DFT results

Compound & Space group & Case & Theory & Result \\
\hline
ordered ZnGeAs$_{0.5}$P$_{1.5}$ & No. 5 & - & DFT-HSE06 & calculated VBM–CBM gap 1.79 eV \\
Cu$_2$BeGeS$_4$ & No. 121 & - & r2SCAN+rVV10 & cell volume per atom 17.0 Å³/atom \\
CsLi$_2$Pt$_6$In$_9$ & No. 129 & - & DFT-r2SCAN & cell volume per atom 22.6 Å³/atom \\
Co3Al2Ge4 & P-3m1 & (0001) surface, slab: large & the study of adsorption in BEEF-vdW (on RPBE's structures) & standard deviation σ$_{BEEF}$ of the binding energy of adsorbed COOH 0.22 eV; standard deviation σ$_{BEEF}$ of the binding energy of adsorbed HCOO 0.24 eV; BEEF-vdW ensemble standard deviation of E$_{ads}$(COOH) − E$_{ads}$(HCOO) 0.17 eV \\